{"compound": "Al3Ni5", "space_group": "Cmmm, no. 65", "system": "Au incorporated on the Ni sublattice (next to 6 Al and 6 Ni), 1 in every 20 substituted", "method": "DFT (r2SCAN)", "density of states within about 0.4 eV of the Fermi level [states/eV per atom]": 0.454}
{"compound": "Zr2Si", "space_group": "P31m, no. 157", "method": "DFT-PBEsol", "density of states within about 0.4 eV of the Fermi level [states/eV per atom]": 0.835}
{"compound": "In8N5P3", "space_group": "Pm, no. 6", "system": "Ga incorporated on the In sublattice (site 5 of 8), 1 in every 16 substituted", "method": "hybrid DFT (HSE06)", "density of states within about 0.4 eV of the Fermi level [states/eV per atom]": 0.051}
{"compound": "D019 Ir3Mo", "system": "Zr incorporated on the Ir sublattice, Zr doping level: 8.33%", "method": "hybrid DFT (HSE06)", "density of states within about 0.4 eV of the Fermi level [states/eV per atom]": 0.514}
{"compound": "IrHfCa", "space_group": "P4/nmm, no. 129", "method": "r2SCAN-L", "density of states within about 0.4 eV of the Fermi level [states/eV per atom]": 0.896}
{"compound": "LaYP2", "space_group": "P4/mmm", "system": "Ba substituting for Y, 1 in 8", "method": "DFT-PBEsol", "density of states within about 0.4 eV of the Fermi level [states/eV per atom]": 0.360}
{"compound": "RuMoNb2", "space_group": "Fm-3m, no. 225", "method": "HISS", "density of states within about 0.4 eV of the Fermi level [states/eV per atom]": 0.254}
{"compound": "Al2Nb7HfC6", "space_group": "P3m1, no. 156", "system": "Hg incorporated on the Al sublattice (next to 6 Al and 6 Nb), Hg doping level: 25%", "method": "hybrid DFT (HSE06)", "density of states within about 0.4 eV of the Fermi level [states/eV per atom]": 0.200}
{"compound": "GaZn7La2", "space_group": "P-4m2, no. 115", "system": "neutral missing La atom, 30 atoms per supercell", "method": "rev-vdW-DF2", "density of states within about 0.4 eV of the Fermi level [states/eV per atom]": 0.534}
{"compound": "SnAg2Sb", "space_group": "P2_1/m, no. 11", "system": "neutral Sn-on-Ag antisite (site 2 of 2), 32 atoms per supercell", "method": "DFT (r2SCAN)", "density of states within about 0.4 eV of the Fermi level [states/eV per atom]": 0.363}
{"compound": "NiCu5V2", "space_group": "P-4m2, no. 115", "method": "DFT (LDA)", "density of states within about 0.4 eV of the Fermi level [states/eV per atom]": 0.777}
{"compound": "Ru5VTa2", "space_group": "Pbam, no. 55", "method": "hybrid DFT (HSE06)", "density of states within about 0.4 eV of the Fermi level [states/eV per atom]": 0.316}
{"compound": "AuPt9Rh2", "space_group": "P4/mmm, no. 123", "system": "Ag incorporated on the Rh sublattice, 1 in every 4 substituted", "method": "DFT (LDA)", "density of states within about 0.4 eV of the Fermi level [states/eV per atom]": 1.432}
{"compound": "Pd2Rh5Ru", "space_group": "I4/mmm, no. 139", "system": "neutral missing Rh atom (next to 8 Rh and 4 Ru), 32 atoms per supercell", "method": "r2SCAN+D3(BJ)", "density of states within about 0.4 eV of the Fermi level [states/eV per atom]": 1.323}
{"compound": "Al2HfSr3O9", "space_group": "P-3m1, no. 164", "system": "Ga incorporated on the Al sublattice, Ga doping level: 25%", "method": "DFT-PBEsol", "density of states within about 0.4 eV of the Fermi level [states/eV per atom]": 0.621}
{"compound": "Hf4BN3", "space_group": "Pm-3m, no. 221", "system": "neutral missing N atom, 32 atoms per supercell", "method": "r2SCAN+SOC", "density of states within about 0.4 eV of the Fermi level [states/eV per atom]": 0.258}
{"compound": "Pd4Zr3P4", "space_group": "Immm, no. 71", "system": "neutral missing P atom (8-fold site), 33 atoms per supercell", "method": "HISS", "density of states within about 0.4 eV of the Fermi level [states/eV per atom]": 0.248}
{"compound": "Ti5O9", "space_group": "P-1", "system": "Mn substituting for Ti (site 1 of 6), 1 in 10", "method": "DFT (r2SCAN)", "density of states within about 0.4 eV of the Fermi level [states/eV per atom]": 0.396, "spin polarisation near the Fermi level [%]": 47.15, "net spin moment of the cell [μB]": 6.995, "largest spin moment on one atom [μB]": 4.030}
{"compound": "Zr2Pd9Cu", "space_group": "P4/mmm", "system": "Y substituting for Zr, 1 in 4", "method": "DFT-PBEsol", "density of states within about 0.4 eV of the Fermi level [states/eV per atom]": 0.709}
{"compound": "Ir4YCa", "space_group": "F-43m, no. 216", "system": "neutral Ir-on-Y antisite, 24 atoms per supercell", "method": "r2SCAN+SOC", "density of states within about 0.4 eV of the Fermi level [states/eV per atom]": 0.807}
{"compound": "Pd4NiCo5Fe2", "space_group": "Cm, no. 8", "method": "DFT-PBEsol", "density of states within about 0.4 eV of the Fermi level [states/eV per atom]": 0.980, "spin polarisation near the Fermi level [%]": -63.87, "largest spin moment on one atom [μB]": 2.914, "energy of mixing from Fe2Co5Ni5 and Fe2Co5Pd5 in the C2/m structure [meV/atom]": 10.32}
{"compound": "Rh4ZrY3", "space_group": "P4/mmm, no. 123", "system": "neutral missing Zr atom, 32 atoms per supercell", "method": "r2SCAN+SOC", "density of states within about 0.4 eV of the Fermi level [states/eV per atom]": 0.477}
{"compound": "Sr2IrAuC", "space_group": "P4/mmm", "method": "vdW-DF-cx", "density of states within about 0.4 eV of the Fermi level [states/eV per atom]": 0.346}
{"compound": "AuPtCa2", "space_group": "Fm-3m, no. 225", "system": "Y incorporated on the Ca sublattice, 1 in every 16 substituted", "method": "vdW-DF-cx", "density of states within about 0.4 eV of the Fermi level [states/eV per atom]": 0.472}
{"compound": "TaNb14Mo", "space_group": "P4/mmm", "system": "neutral N interstitial, 32-atom cell", "method": "DFT (r2SCAN)", "density of states within about 0.4 eV of the Fermi level [states/eV per atom]": 1.080}
{"compound": "SnTi2S6", "space_group": "P-31m, no. 162", "system": "Bi incorporated on the Ti sublattice, 1 in every 6 substituted", "method": "rev-vdW-DF2", "density of states within about 0.4 eV of the Fermi level [states/eV per atom]": 0.342}
{"compound": "Rh3W", "space_group": "P6_3/mmc, no. 194", "system": "Hf incorporated on the W sublattice, 1 in every 6 substituted", "method": "DFT (r2SCAN)", "remark": "doubtful: the average over energy may be far from the value at the Fermi level itself, and can even change the other way", "density of states within about 0.4 eV of the Fermi level [states/eV per atom]": 0.652}
{"compound": "SnSi3CGe3", "space_group": "Pmm2, no. 25", "system": "neutral missing C atom, 32 atoms per supercell", "method": "DFT (r2SCAN)", "density of states within about 0.4 eV of the Fermi level [states/eV per atom]": 0.212}
{"compound": "Ga3PtFe2U3", "space_group": "P-6, no. 174", "method": "DFT-PBEsol", "remark": "doubtful", "density of states within about 0.4 eV of the Fermi level [states/eV per atom]": 1.603, "spin polarisation near the Fermi level [%]": 36.57, "largest spin moment on one atom [μB]": 1.023, "energy of mixing from UPtGa and UFeGa in the P-62m structure [meV/atom]": -0.096}
{"compound": "La2AuAl6Ge4", "space_group": "R-3m", "method": "DFT (r2SCAN)", "density of states within about 0.4 eV of the Fermi level [states/eV per atom]": 0.271}
{"compound": "Cu4YMg", "space_group": "F-43m, no. 216", "system": "neutral Y-on-Mg antisite, 24 atoms per supercell", "method": "DFT (r2SCAN)", "density of states within about 0.4 eV of the Fermi level [states/eV per atom]": 0.508}
{"compound": "B2 MoW", "space_group": "Pm-3m", "system": "Pb substituting for Mo, 6.25% Pb", "method": "DFT-PBEsol", "density of states within about 0.4 eV of the Fermi level [states/eV per atom]": 0.514}